DFT results

| compound | space group | system | method | remark | surface energy [J/m²] |
|---|---|---|---|---|---|
| S₅Sc₅Se(100) surface | C2/m | 5.5 Å thick film | r²SCAN | - | 1.64 |
| ScHfCo2 | P4/mmm | (110) surface, 6.6 Å film | HSE | doubtful: it includes the strain energy of another functional's geometry | 2.03 |
| Pd₃Pt₂Y(0001) surface | R3̄m | 14.0 Å thick film | r²SCAN | - | 1.53 |
| Mg₄Pt₅Y(101) surface | P4/mmm | 9.8 Å thick film | HSE | doubtful: it includes the strain energy of another functional's geometry | 1.57 |
| CaO₆Ru₂(112̄0) surface | P3̄1m | 7.8 Å thick film | r2SCAN+D3(BJ) | - | 1.08 |
| Nb₅Se₄(101) surface | I4/m | 12.9 Å thick film | SG4 | doubtful: it includes the strain energy of another functional's geometry | 1.54 |
| MgNiPt₂(100) surface | I4/mmm | 7.8 Å thick film | r2SCAN+rVV10 | doubtful: it includes the strain energy of another functional's geometry | 2.12 |
| MoNbSi(001) surface | Pnma | 12.0 Å thick film | HSE | doubtful: it includes the strain energy of another functional's geometry | 2.66 |